Calculated properties

| Formula | Theory | Doublet energy relative to the quartet state [kJ/mol] |
|---|---|---|
| gaseous Co(CH3N(CH3)NH)Cl | PBE0-D3(BJ)//ωB97X-D3(BJ) | 32.5 |